DFT-PBEsol run on ordered ZnSe0.25Te0.75 [No. 38] (remark: doubtful) finished: static εr = 11.8
DFT-r2SCAN run on Nb2LiNaO6 [No. 146] finished: static εr = 33.8
DFT-r2SCAN run on zinc-blende silver chloride finished: static εr = 6.1; vs experiment: AgCl (Fm-3m): static permittivity 11.2 (298 K)
PBE+D3(BJ) run on ordered MgI1.25Br0.75 [No. 8] finished: static εr = 7.0